DFT results

Within revTPSS, monoclinic Cd4BeSe2Te3 (space group Cm, No. 8) is found to have a calculated band-gap energy of 0.82 eV.

Within DFT-PBE, Ag3VO4 (space group I-42m) (at 4 GPa) is found to have a calculated band-gap energy of 0.50 eV.

monoclinic Sn2ZnNa6 (space group C2/m, No. 12) (under biaxial strain of +2.4% in the (010) plane) was studied in DFT-PBE, where its calculated band-gap energy equals 0.00 eV.

Pb3Zr2TiO9 (space group Amm2) was studied in DFT-r2SCAN, where its calculated band-gap energy equals 2.99 eV.

RuIrGeSi (space group P4mm) was studied in LDA (VWN), where its calculated band-gap energy equals 0.00 eV.

monoclinic CdPbS2 (space group Cm, No. 8) (lattice fixed to that of PbCdSe2) was studied in DFT-PBE (remark: doubtful: a control may not isolate what it is meant to, or may not be quite as described), where its calculated band-gap energy equals 1.17 eV.

orthorhombic lead zirconate titanate 50/50 (Pb2ZrTiO6) (space group Pmm2, No. 25) was studied in PBEsol0, where its calculated band-gap energy equals 4.37 eV.

NbSeTe (space group R3m) (on the lattice of MoSeTe) was studied in PBE+D3(BJ), where its calculated band-gap energy equals 0.00 eV.